Computed values

GeTe [Fm-3m] (using the MnTe cell parameters) was studied in GGA-PBEsol, where its mean nearest-neighbour distance equals 2.794 Å and its avg. NN distance at the Ge site (6 neighbors) equals 2.794 Å.
cubic CaF<sub>2</sub> (ε<sub>biax</sub> = +1% in the (001) plane, all other strains zero) was studied in GGA-PBE, where its CBM effective mass equals 0.55 m0.
Within rev-vdW-DF2, ordered W<sub>0.5</sub>Mo<sub>0.5</sub>S<sub>2</sub> [P-6m2] is found to have a min. optical phonon freq. at Γ (imag. as negative) of 28.63 cm⁻¹.
Within GGA-PBEsol, GeO<sub>4</sub>Ti [P2<sub>1</sub>/c] (-4.5% [100] uniaxial strain) is found to have a longest O–X distance (X = first-shell neighbor) of 1.957 Å and a mean ε<sub>trans</sub> of 1.461 %.
In2SeS [P21/m] was studied in HSE06@PBE, where its calculated band gap equals 1.22 eV.
NiPd [P-6m2] was studied in r²SCAN (remark: doubtful), where its Fermi-surface average of v<sub>F</sub> equals 2.385 10⁵ m/s.
ordered PdTe<sub>0.5</sub>Se<sub>1.5</sub> [Pc] ((001) in-plane biaxial strain of -3%) was studied in optB86b-vdW, where its near-Fermi-level density of states (DOS, window half-width ≈ 0.4 eV) equals 0.506 states/eV per atom.
CaSnTl<sub>2</sub> [P4/mmm] was studied in r²SCAN (remark: doubtful), where its Fermi-surface average of v<sub>F</sub> equals 7.307 10⁵ m/s.